formula & case & method & partial charge of the reacting Ti atom at the transition state from Bader analysis [e] \\
\hline
bare TiN(100) & reaction benzotriazole → C6H5N3* (with its ring open), 1.16 nm² cell & r2SCAN+rVV10 & 1.93 \\